Within r2SCAN+rVV10, the reaction O-WCl4* + NH3 → O-WCl3(NH2)* + HCl (co-reactant's ligand exchange; following O-H* + WCl5 → O-WCl4* + HCl; the grafted W is bonded to one O and one OH of the surface) on α-cristobalite SiO2(101) terminated by 4.9 non-geminal single silanol groups per nm² (1.63 nm² cell) is found to have a W-N internuclear distance across the new bond in the optimized product structure of 1.91 Å.